Calculated properties

crystal	symmetry	case	method	remark	result	experiment
Ge2SbGaS5	P3m1	-	LAK	doubtful: the gap is so narrow that the bands may be inverted	mean electron effective mass 0.28 electron masses	-
PbGa	I-4m2	-	DFT (PBE)	-	density 8.697 g/cm³; mean distance to the nearest neighbour 2.973 Å; lattice constant a 5.722 Å; lattice constant c 3.230 Å; mean distance from the Ga site to its 6 nearest neighbours 3.058 Å	-
hexagonal GeSb4Te7	P-3m1	+1.2% biaxial strain in the (0001) plane	rVV10	-	lattice constant a 4.430 Å; lattice constant c 23.64 Å; density 6.005 g/cm³; mean distance to the nearest neighbour 3.086 Å; shortest distance from Ge to its first shell of neighbours 3.072 Å; longest distance from Ge to its first shell of neighbours 3.072 Å	unstrained GeSb4Te7 (hexagonal, P-3m1): a = 4.21, c = 23.65 Å; unstrained GeSb4Te7 (trigonal, P-3m1): density = 6.503 g/cm³ (calculated from lattice parameters)
Ba4CrW2O12	R-3m	-	r2SCAN meta-GGA	-	largest spin moment on one atom 2.190 μB	-
CaSO4	F-43m	+1% uniaxial strain along [001], other dimensions held	DFT (PBEsol)	-	mean distance to the nearest neighbour 1.598 Å; shortest distance from S to its first shell of neighbours 1.479 Å; longest distance from S to its first shell of neighbours 1.479 Å	-
CrPS4	C2/m	spins ferromagnetic	r2SCAN meta-GGA	-	net magnetic moment 0.50 μB per atom	-
AgLi3H8N4	I-4	-3% biaxial strain in the (001) plane	HSE06@PBE	-	theoretical band gap 3.25 eV	-
CoCuAl3	I4mm	-	PET-OMat-S (machine-learned potential)	-	volume 13.3 Å³ per atom	-